First-principles data

We ran r2SCAN+rVV10 on Ru2SeS3 [P21] and found that its ΔE_f is -0.67 eV per atom.
We ran r2SCAN meta-GGA on IrCu [P4/nmm, tetragonal] and found that its ΔE_f is 0.06 eV per atom.
When Ba2Pt5Cu5 [Pmmm, orthorhombic] is calculated with r2SCAN meta-GGA, the ΔE_f is -0.50 eV per atom.
We ran r2SCAN meta-GGA on Sr3AgSn2 [Pnma, orthorhombic] and found that its ΔE_f is -0.63 eV per atom.
We ran r2SCAN meta-GGA on WP2 [Cmc21, orthorhombic] and found that its ΔE_f is -0.40 eV per atom.
When Ba3Si6O12N2 [P-3, trigonal] is calculated with r2SCAN meta-GGA, the ΔE_f is -2.93 eV per atom.
We ran HSE06 hybrid DFT on ScAlN2 [Pmc21, orthorhombic] and found that its ΔE_f is -1.59 eV per atom.
When NiAs-type VP [P63/mmc, hexagonal] is calculated with r2SCAN meta-GGA, the ΔE_f is -0.92 eV per atom. Measurements on it find a formation enthalpy of -255.2 kJ/mol, or -1.322 eV/atom (298 K, relative to red phosphorus).
We ran r2SCAN+rVV10 on thortveitite-type Zn2V2O7 and found that its ΔE_f is -2.25 eV per atom.
We ran HSE06 hybrid DFT on BaZr(BO3)2 [R-3c, rhombohedral] and found that its ΔE_f is -3.07 eV per atom.
We ran r2SCAN meta-GGA on Hg4BeSe5 [I-4, tetragonal] and found that its ΔE_f is -0.37 eV per atom.
We ran r2SCAN+rVV10 on CuMg2AlSe4 [I-42m] and found that its ΔE_f is -1.08 eV per atom.
When AlGe [P-1, triclinic] is calculated with revTPSS, the ΔE_f is 0.07 eV per atom.
We ran HSE06 hybrid DFT on Th3AsN3 [R-3] and found that its ΔE_f is -1.71 eV per atom.
When Y6Bi17NbO36 [P1] is calculated with r2SCAN meta-GGA, the ΔE_f is -1.94 eV per atom.
We ran r2SCAN meta-GGA on Nb3N2 [C2/m, monoclinic] and found that its ΔE_f is -1.02 eV per atom.
When Mg4Rh5In [P4/mmm] is calculated with r2SCAN meta-GGA, the ΔE_f is -0.51 eV per atom.
When Lu2RuAl4Ge2 [I4/mmm, tetragonal] is calculated with r2SCAN meta-GGA, the ΔE_f is -0.69 eV per atom.
When ScCrTeO6 [P-31c, trigonal] is calculated with HSE06 hybrid DFT, the ΔE_f is -2.16 eV per atom.
We ran r2SCAN meta-GGA on BaAu [Pnma, orthorhombic] and found that its ΔE_f is -0.79 eV per atom.
When ScSbS3 [P21/m, monoclinic] is calculated with HSE06 hybrid DFT, the ΔE_f is -1.16 eV per atom.
We ran r2SCAN meta-GGA on NdPt3Cu2 [P6/mmm, hexagonal] and found that its ΔE_f is -0.70 eV per atom.
We ran r2SCAN meta-GGA on Ca2ZnO3 [Cmc21, orthorhombic] and found that its ΔE_f is -2.60 eV per atom.
We ran r2SCAN+rVV10 on Ag2ZnSiTeS3 [Cm, monoclinic] and found that its ΔE_f is -0.45 eV per atom.